crystal, space group, functional, formation enthalpy [eV/atom]
WVC2, Pmm2, PET-MAD-S 1.6 (machine-learned potential), -0.30